Calculated properties

Task: estimate the r2SCAN result for a Ga atom (with a share of the trapped electrons; neighbours O at 1.82, 1.90 and 1.93 Å; nearest metal In at 2.72 Å; 1.63 Å from the defect) at an O vacancy (charge 0; the missing O was bonded to 2 In and 1 Ga; nearest metals Ga at 1.6 Å, In at 1.7 Å, In at 2.5 Å, In at 3.5 Å and In at 3.5 Å) in a-InGaZnO4 model prepared by cooling at 270 K/ps (remark: not checked against measurements; a learned potential made the glass; with the core hole its sign may differ).
Answer: initial-state Ga 1s core-level binding energy shift relative to the Ga average in the defect-free film 0.12 eV and initial-state ΔBE(Ga 1s) vs. the same atom without the defect 0.25 eV